We ran r²SCAN+rVV10 on a loss peak (mostly the N-H stretch of hydrogen-bonded NH2 bonded to two Si; the lower in wavenumber of 2 such) in the infrared difference spectrum (after less before, reacting groups only, field normal to the surface, 20 cm-1 line width) of the step N-MoCl4* + NH3 → N-MoCl3(NH2)* + HCl (earlier: MoCl5 binds at N-H and loses Cl as HCl; one surface proton had also moved) on (0001) surface of β-Si3N4 bearing 6.0 NH2 and 6.0 NH per square nanometer (A_cell = 1.5 nm²) (remark: not checked against measurements; the product may have lower forms) and found that its infrared intensity lost (per cell, as that of one line of the same height) is 15 km/mol.
We ran r²SCAN+rVV10 on a loss peak (mostly the Si-H stretch of SiH bonded to three Si) in the infrared difference spectrum (after less before, reacting groups only, field normal to the surface, 20 cm-1 line width) of the step SbH3(g) → SbH2* + H* (at two bonded surface atoms (bare Si and bare Si)) on otherwise hydrogen-terminated Si(110) surface (A_cell = 1.3 nm²) (remark: not checked against measurements; this method's intensities are noisy on Si and Ge, and weak ones by twofold or more; the product may have lower forms) and found that its infrared intensity lost (per cell, as that of one line of the same height) is 4.2 km/mol.
We ran r²SCAN+rVV10 on a loss peak (mostly the O-H stretch of OH bonded to Si; the lower in wavenumber of 2 such) in the infrared difference spectrum (after less before, reacting groups only, field normal to the surface, 20 cm-1 line width) of the step O-H* + SiMe3Cl → O-SiMe2Cl* + CH4 on SiO2 (amorphous, surface OH: 4.1 nm⁻²) (A_cell = 1.5 nm²) (remark: not checked against measurements; one small patch, and a learned potential made the glass; the product may have lower forms) and found that its infrared intensity lost (per cell, as that of one line of the same height) is 5.3 km/mol.